Simulation summary

Formula, Space group, System, Method, Result
monoclinic Au2HgS2, C2/m, -, DFT-HSE06, computed band gap Eg 2.1 eV
monoclinic Cu2Mg3Ca4, C2/m, -, DFT-r2SCAN, reflectance at 450 nm 61 %; reflectance at 550 nm 69 %; reflectance at 633 nm 74 %; reflectance at 650 nm 75 %
trigonal MnRa2F6, P-3m1, -, r2SCAN+U, me* 0.41 mₑ
monoclinic NaSbO2F2, P2_1/c, -, DFT-r2SCAN, computed band gap Eg 3.4 eV
Cs3Cu2MnBr8, P-3m1, -, r2SCAN+U+rVV10, magnetisation μ0M 0.10 T; spin polarisation at the Fermi level 100 %
orthorhombic PtNb6C4, Cmcm, -, DFT-r2SCAN, Nb 4d projected DOS at the Fermi level (states/eV per Nb atom) 0.58; Pt 5d projected DOS at the Fermi level (states/eV per Pt atom) 0.44; C 2p projected DOS at the Fermi level (states/eV per C atom) 0.096
monoclinic IrNi9Ti2, C2/m, -, DFT-r2SCAN, formation energy -0.3 eV per atom
Ni(OH)Cl, R3m, -, r2SCAN+U+rVV10, average volume per atom 12 Å³ per atom
AgHg2InTe4, I-42m, -, r2SCAN+rVV10, convex hull distance ΔE_hull 1 meV per atom; cohesive energy Ec 2.41 eV per atom; density ρ 6.91 g/cm³; E_form (SOC) -0.249 eV per atom
hexagonal Zn12Pt7Ba2, P-6, -, DFT-r2SCAN, plasma energy 3.87 eV; rms Fermi velocity ⟨v_F²⟩^(1/2) 5.57 ×10⁵ m/s; ρ·λ 20.4 ×10⁻¹⁶ Ω m²; plasma frequency along the direction where it is lowest 2.56 eV; maximum plasma frequency 5.65 eV; ρλ product along the best axis 10.4 ×10⁻¹⁶ Ω m²
monoclinic C26H30N4O9, C2, -, r2SCAN+rVV10, "number of electrons in occupied 2p states per N atom 2.6; nitrogen 2p band centre (filled states only, valence band top at zero) -5.83 eV"
RbSrSbS4, P21/m, -, DFT-HSE06, computed minimum direct band gap 3.08 eV; bandgap calculated with spin–orbit coupling (SOC) 3.08 eV; computed direct band gap with SOC 3.08 eV
monoclinic C12H10MnN2O6, C2/c, -, r2SCAN+rVV10, convex hull distance ΔE_hull 186 meV per atom; cohesive energy Ec 5.21 eV per atom; density ρ 1.96 g/cm³
orthorhombic SnNa2K3P3, Cmce, -, DFT-HSE06, computed band gap Eg 1.8 eV
tetragonal Ga2RuNi9, P4/mmm, -, DFT-r2SCAN, stiffness matrix element C11 284 GPa; stiffness matrix element C12 165 GPa; stiffness matrix element C13 168 GPa; stiffness matrix element C33 272 GPa; stiffness matrix element C44 129 GPa; stiffness matrix element C66 129 GPa
monoclinic Ag3CeBr7, Cm, -, r2SCAN+rVV10, energy separation ΔE to the next valence band 0.28 eV
tetragonal Au9AgCu2, P4/mmm, -, DFT-r2SCAN, reflectance at 450 nm 46 %; reflectance at 550 nm 57 %; reflectance at 633 nm 80 %; reflectance at 650 nm 84 %
V3Ru2Ga2, R-3m, 99Ru Mössbauer spectrum, DFT-r2SCAN, Ru isomer shift δ (vs. Ru metal) -0.24 mm/s; Mössbauer quadrupole coupling of ruthenium 0.22 mm/s; Ru-site Vzz 2.82 ×10²¹ V/m²; ηQ(Ru) 0.00
K3NaBe2F8, P-3m1, -, DFT-r2SCAN, in-plane (ab) electron effective mass 0.57 mₑ; me* along c 0.59 mₑ
tetragonal Mn4Y3LaSi4, P4mm, -, DFT-r2SCAN, average volume per atom 20 Å³ per atom
monoclinic Ir2Ca8Sr, C2/m, -, DFT-r2SCAN, shear modulus G 10.0 GPa; elastic modulus 25.6 GPa; Poisson's ratio 0.29; density ρ 3.45 g/cm³; bulk modulus 17.6 GPa; universal elastic anisotropy index 3.4
Mn7SiO12, I41/acd, -, r2SCAN+U, in-plane (ab) electron effective mass 2.0 mₑ; me* along c 3.2 mₑ
cubic SnRuMnCr, F-43m, -, DFT-r2SCAN, Fermi-level DOS including spin-orbit effects 0.39 per eV per atom
orthorhombic ZnLa3O, Cmcm, -, r2SCAN+rVV10, reflectance at 450 nm 62 %; reflectance at 550 nm 66 %; reflectance at 633 nm 67 %; reflectance at 650 nm 67 %
tetragonal PmKTe4, P4/nbm, -, r2SCAN+rVV10, electron effective mass for density of states calculations 2.5 mₑ; electron effective density of states (Nc) at room temperature 1e+20 cm⁻³; gap to the next-higher conduction band 0.20 eV; hole effective mass mh* 0.39 mₑ; mdh* 0.79 mₑ; VB effective density of states at room temperature 1.8e+19 cm⁻³
triclinic Nb4IrSe10, P-1, -, r2SCAN+rVV10, Fermi-level DOS including spin-orbit effects 0.36 per eV per atom
tetragonal Ta5As4, I4/m, -, DFT-r2SCAN, reflectance at 450 nm 45 %; reflectance at 550 nm 48 %; reflectance at 633 nm 50 %; reflectance at 650 nm 51 %
cubic RhRuHfMg, F-43m, -, DFT-r2SCAN, absorptive part of the interband relative permittivity at 0.5 eV 43; absorptive part of the interband relative permittivity at 0.75 eV 23; absorptive part of the interband relative permittivity at 1 eV 19; absorptive part of the interband relative permittivity at 1.25 eV 16; absorptive part of the interband relative permittivity at 1.5 eV 24; absorptive part of the interband relative permittivity at 2 eV 12
RaMg3Pb2, C2/m, -, DFT-r2SCAN, unscreened Drude plasma energy 1.95 eV; minimum Drude plasma frequency over polarization directions 1.54 eV; energy of the lowest plasmon mode 9.70 eV; opaque-surface solar absorptance α_sol 45 %; visible light transmission (VLT) through a 10 nm film 18 %; spectral width of the hyperbolic regime 0.00 eV
monoclinic NdTlP2S7, P2_1/c, -, r2SCAN+rVV10, B/G 2.11; longitudinal speed of sound 3.50 km/s; transverse speed of sound 1.88 km/s; average speed of sound 2.10 km/s; Debye temperature 216 K; glass limit of κ_lat 0.48 W/m-K
monoclinic C12H11N3, P2_1, -, r2SCAN+rVV10, electron effective mass along [010] 12 mₑ; electron effective mass at 8° from the normal to the bc plane 16 mₑ; effective electron mass at 8° to the c direction 37 mₑ
orthorhombic AmCdCsTe3, Cmcm, -, r2SCAN+rVV10, net magnetization 1.0 μB per atom